1. Sn(PF6)F (space group P1, no. 1), Cu(i): DD-RSH-CAM (remark: further charges may be stable) triple donor level (+3/+2) above Ev 1.62 eV, triple donor level (+3/+2) below Ec 6.79 eV, double donor level (+2/+1) above Ev 3.91 eV, double donor level (+2/+1) below Ec 4.49 eV, transition level (+1/-1) above Ev 5.49 eV, transition level (+1/-1) below Ec 2.91 eV